DFT results

When electron transport in ordered Sr$_{0.5}$Ca$_{0.5}$MoO$_4$ (I-4m2, tetragonal) is calculated with r2SCAN with spin–orbit coupling, the Seebeck coefficient α for a doping density of 1e+18/cm³ at 600 K is -613 μV/K, the Seebeck coefficient α for a doping density of 1e+19/cm³ at 600 K is -416 μV/K, the Seebeck coefficient α for a doping density of 1e+20/cm³ at 600 K is -224 μV/K and the Seebeck coefficient α for a doping density of 1e+21/cm³ at 600 K is -74 μV/K.

When electron transport in CuLi$_3$O$_3$ (P4$_2$/mnm, tetragonal) is calculated with HSE06 with spin–orbit coupling, the Seebeck coefficient α for a doping density of 1e+18/cm³ at 600 K is -728 μV/K, the Seebeck coefficient α for a doping density of 1e+19/cm³ at 600 K is -530 μV/K, the Seebeck coefficient α for a doping density of 1e+20/cm³ at 600 K is -334 μV/K and the Seebeck coefficient α for a doping density of 1e+21/cm³ at 600 K is -151 μV/K.

We ran r2SCAN with spin–orbit coupling on valence-band holes in ZrGeTeSe$_3$ (Cmc2$_1$, orthorhombic) (remark: The undoped crystal's own electrons and holes change the coefficient by 10 μV/K or more up to 10¹⁸ per cm³ at 600 K and up to 10¹⁹ at 900 K, and the second set's often at heavier doping and lower temperature too. Those values hang on the gap, and on giving electrons and holes the same relaxation time. r2SCAN usually makes a gap too narrow. HSE06 gives these bands a gap of 0.86 eV) and found that its Seebeck coefficient α for a doping density of 1e+18/cm³ at 600 K is 445 μV/K, its Seebeck coefficient α for a doping density of 1e+19/cm³ at 600 K is 317 μV/K, its Seebeck coefficient α for a doping density of 1e+20/cm³ at 600 K is 142 μV/K and its Seebeck coefficient α for a doping density of 1e+21/cm³ at 600 K is 37 μV/K.

We ran HSE06 with spin–orbit coupling on electron transport in beta-CuI (P-3m1, trigonal) and found that its Seebeck coefficient α for a doping density of 1e+18/cm³ at 600 K is -406 μV/K, its Seebeck coefficient α for a doping density of 1e+19/cm³ at 600 K is -216 μV/K and its Seebeck coefficient α for a doping density of 1e+20/cm³ at 600 K is -75 μV/K.

We ran r2SCAN with spin–orbit coupling on electron transport in V$_2$Ca$_2$O$_7$ (P-1, triclinic) (remark: The electrons are so heavy that they may hop rather than move in bands, which the calculation assumes) and found that its Seebeck coefficient α for a doping density of 1e+18/cm³ at 600 K is -848 μV/K, its Seebeck coefficient α for a doping density of 1e+19/cm³ at 600 K is -650 μV/K, its Seebeck coefficient α for a doping density of 1e+20/cm³ at 600 K is -452 μV/K and its Seebeck coefficient α for a doping density of 1e+21/cm³ at 600 K is -255 μV/K.

We ran r2SCAN with spin–orbit coupling on holes in Li7Ge2 (Cmmm) (remark: The undoped crystal's own electrons and holes change the coefficient by 10 μV/K or more up to 10²¹ per cm³ at 300 K, up to 10²¹ at 600 K and up to 10²¹ at 900 K, and the second set's often at heavier doping and lower temperature too. Those values, of which some even have their sign reversed, hang on the overlap, and on giving electrons and holes the same relaxation time. r2SCAN can close a real gap. HSE06 gives these bands no gap) and found that its Seebeck coefficient α for a doping density of 1e+18/cm³ at 600 K is -9 μV/K, its Seebeck coefficient α for a doping density of 1e+19/cm³ at 600 K is -9 μV/K, its Seebeck coefficient α for a doping density of 1e+20/cm³ at 600 K is -9 μV/K and its Seebeck coefficient α for a doping density of 1e+21/cm³ at 600 K is -8 μV/K.

When electron transport in NbTa$_2$O$_7$F (Cmmm, orthorhombic) is calculated with r2SCAN with spin–orbit coupling, the Seebeck coefficient α for a doping density of 1e+18/cm³ at 600 K is -587 μV/K, the Seebeck coefficient α for a doping density of 1e+19/cm³ at 600 K is -391 μV/K, the Seebeck coefficient α for a doping density of 1e+20/cm³ at 600 K is -212 μV/K and the Seebeck coefficient α for a doping density of 1e+21/cm³ at 600 K is -64 μV/K.

We ran r2SCAN with spin–orbit coupling on electron transport in NbCu$_3$Te$_3$S (R3m, rhombohedral) (remark: The undoped crystal's own electrons and holes change the coefficient by 10 μV/K or more up to 10¹⁸ per cm³ at 900 K, and the second set's often at heavier doping and lower temperature too. Those values hang on the gap, and on giving electrons and holes the same relaxation time. r2SCAN usually makes a gap too narrow. HSE06 gives these bands a gap of 1.39 eV) and found that its Seebeck coefficient α for a doping density of 1e+18/cm³ at 600 K is -689 μV/K, its Seebeck coefficient α for a doping density of 1e+19/cm³ at 600 K is -491 μV/K, its Seebeck coefficient α for a doping density of 1e+20/cm³ at 600 K is -295 μV/K and its Seebeck coefficient α for a doping density of 1e+21/cm³ at 600 K is -114 μV/K.

We ran HSE06 with spin–orbit coupling on electrons in Ba5TeSe4 (Immm) and found that its Seebeck coefficient α for a doping density of 1e+18/cm³ at 600 K is -581 μV/K, its Seebeck coefficient α for a doping density of 1e+19/cm³ at 600 K is -384 μV/K, its Seebeck coefficient α for a doping density of 1e+20/cm³ at 600 K is -196 μV/K and its Seebeck coefficient α for a doping density of 1e+21/cm³ at 600 K is -63 μV/K.

When holes in CuHg2AlS4 (I-4) is calculated with HSE06 with spin–orbit coupling, the Seebeck coefficient α for a doping density of 1e+18/cm³ at 600 K is 717 μV/K, the Seebeck coefficient α for a doping density of 1e+19/cm³ at 600 K is 519 μV/K, the Seebeck coefficient α for a doping density of 1e+20/cm³ at 600 K is 324 μV/K and the Seebeck coefficient α for a doping density of 1e+21/cm³ at 600 K is 146 μV/K.

When electron transport in Al$_2$MgSi$_2$ (P-3m1, trigonal) is calculated with HSE06 with spin–orbit coupling, the Seebeck coefficient α for a doping density of 1e+18/cm³ at 600 K is -30 μV/K, the Seebeck coefficient α for a doping density of 1e+19/cm³ at 600 K is -30 μV/K, the Seebeck coefficient α for a doping density of 1e+20/cm³ at 600 K is -37 μV/K and the Seebeck coefficient α for a doping density of 1e+21/cm³ at 600 K is -61 μV/K.

We ran r2SCAN with spin–orbit coupling on holes in KIO4 (I41/a) (remark: The holes are so heavy that they may hop rather than move in bands, which the calculation assumes) and found that its Seebeck coefficient α for a doping density of 1e+18/cm³ at 600 K is 903 μV/K, its Seebeck coefficient α for a doping density of 1e+19/cm³ at 600 K is 705 μV/K, its Seebeck coefficient α for a doping density of 1e+20/cm³ at 600 K is 506 μV/K and its Seebeck coefficient α for a doping density of 1e+21/cm³ at 600 K is 308 μV/K.